Task: estimate the r2SCAN+rVV10 result for La6Mg2ON (Fm-3m, no. 225).
Answer: shear modulus 36.3 GPa, Young's modulus 90.5 GPa, Poisson ratio 0.25, density 5.61 g/cm³, hydrostatic bulk modulus 59.6 GPa and universal anisotropy index 0.01

Task: estimate the r²SCAN result for MgZrZnAl (Pmmm, no. 47).
Answer: shear modulus 64.2 GPa, Young's modulus 155 GPa, Poisson ratio 0.21, density 4.78 g/cm³, hydrostatic bulk modulus 88.6 GPa and universal anisotropy index 0.50

Task: estimate the r²SCAN result for La2SnF8 (C2/m, no. 12).
Answer: shear modulus 31.5 GPa, Young's modulus 82.8 GPa, Poisson ratio 0.31, density 5.79 g/cm³, hydrostatic bulk modulus 59.4 GPa and universal anisotropy index 2.1

Task: estimate the r²SCAN result for TaZn7 (Fm-3m, no. 225).
Answer: shear modulus 39.8 GPa, Young's modulus 107 GPa, Poisson ratio 0.34, density 8.97 g/cm³, hydrostatic bulk modulus 112 GPa and universal anisotropy index 2.8